{"formula": "ZrPtSi", "sg": "F-43m", "case": "interstitial He", "xc": "r²SCAN", "binding energy (BE) of one additional He atom [eV]": -1.14, "volume change on inserting one He atom [Å^3]": 2.7, "change in total cell magnetisation on addition of one helium atom [μ_B]": 0.00}
{"formula": "rhombohedral Ti8C5", "sg": "R-3m, No. 166", "case": "He(i) defect", "xc": "r²SCAN", "binding energy (BE) of one additional He atom [eV]": -2.54, "volume change on inserting one He atom [Å^3]": 4.1, "change in total cell magnetisation on addition of one helium atom [μ_B]": 0.00}
{"formula": "triclinic Ti5Ta2C2N6", "sg": "P-1, No. 2", "case": "He(i) defect", "xc": "r²SCAN", "binding energy (BE) of one additional He atom [eV]": -0.99, "volume change on inserting one He atom [Å^3]": 1.9, "change in total cell magnetisation on addition of one helium atom [μ_B]": 0.00}
{"formula": "ZrNb4Sn2Si", "sg": "I4/mcm", "case": "interstitial He", "xc": "PBEsol", "binding energy (BE) of one additional He atom [eV]": -2.95, "volume change on inserting one He atom [Å^3]": 6.2, "change in total cell magnetisation on addition of one helium atom [μ_B]": 0.00}
{"formula": "D022 NbAl3", "sg": "I4/mmm", "case": "interstitial He", "xc": "r²SCAN", "binding energy (BE) of one additional He atom [eV]": -3.84, "volume change on inserting one He atom [Å^3]": 8.1, "change in total cell magnetisation on addition of one helium atom [μ_B]": 0.00}
{"formula": "Zr2Al3", "sg": "Fdd2", "case": "interstitial He", "xc": "r²SCAN", "binding energy (BE) of one additional He atom [eV]": -2.74, "volume change on inserting one He atom [Å^3]": 5.5, "change in total cell magnetisation on addition of one helium atom [μ_B]": 0.00}
{"formula": "cubic Zr4Cu7Ga4", "sg": "P-43m, No. 215", "case": "He(i) defect", "xc": "r²SCAN", "binding energy (BE) of one additional He atom [eV]": -1.74, "volume change on inserting one He atom [Å^3]": 4.0, "change in total cell magnetisation on addition of one helium atom [μ_B]": 0.00}
{"formula": "TaPtGa", "sg": "F-43m", "case": "interstitial He", "xc": "r²SCAN", "binding energy (BE) of one additional He atom [eV]": -1.35, "volume change on inserting one He atom [Å^3]": 2.7, "change in total cell magnetisation on addition of one helium atom [μ_B]": 0.00}
{"formula": "orthorhombic Nb3NiSi3", "sg": "Immm, No. 71", "case": "He(i) defect", "xc": "PBEsol", "binding energy (BE) of one additional He atom [eV]": -2.16, "volume change on inserting one He atom [Å^3]": 3.9, "change in total cell magnetisation on addition of one helium atom [μ_B]": 0.00}
{"formula": "orthorhombic La3Ni4Si4", "sg": "Immm, No. 71", "case": "He(i) defect", "xc": "r²SCAN", "binding energy (BE) of one additional He atom [eV]": -1.30, "volume change on inserting one He atom [Å^3]": 3.7, "change in total cell magnetisation on addition of one helium atom [μ_B]": 0.00}
{"formula": "L12 ZrAl3", "sg": "Pm-3m, No. 221", "case": "He(i) defect", "xc": "r²SCAN", "binding energy (BE) of one additional He atom [eV]": -2.66, "volume change on inserting one He atom [Å^3]": 8.3, "change in total cell magnetisation on addition of one helium atom [μ_B]": 0.00}
{"formula": "trigonal Ti3Nb2Ge3", "sg": "P3, No. 143", "case": "He(i) defect", "xc": "r²SCAN", "binding energy (BE) of one additional He atom [eV]": -1.81, "volume change on inserting one He atom [Å^3]": 4.5}
{"formula": "rhombohedral Zr5C4N", "sg": "R-3m, No. 166", "case": "He(i) defect", "xc": "r²SCAN", "binding energy (BE) of one additional He atom [eV]": -3.52, "volume change on inserting one He atom [Å^3]": 5.8, "change in total cell magnetisation on addition of one helium atom [μ_B]": 0.00}
{"formula": "orthorhombic MgSiO3", "sg": "C222_1, No. 20", "case": "He(i) defect", "xc": "r²SCAN", "binding energy (BE) of one additional He atom [eV]": -0.36, "volume change on inserting one He atom [Å^3]": 4.4, "change in total cell magnetisation on addition of one helium atom [μ_B]": 0.00}
{"formula": "tetragonal Ti2CuAl5", "sg": "P4/mmm, No. 123", "case": "He(i) defect", "xc": "r²SCAN", "binding energy (BE) of one additional He atom [eV]": -3.51, "volume change on inserting one He atom [Å^3]": 8.3, "change in total cell magnetisation on addition of one helium atom [μ_B]": 0.00}